Computed values

PET-OMat-S (machine-learned potential) predicts that LuFeSi (P4/nmm) has a θD^el of 330.0 K. SG4 predicts that Cs2CeI6 (P-3m1) has a θD^el of 75.80 K. DFT (PBEsol) predicts that Rb₂ZnSnTe₄ (I4̄2m) has a θD^el of 141.9 K. DFT (PBEsol) gives Ba₄W₂SO₇ (C2/m) a θD^el of 329.0 K.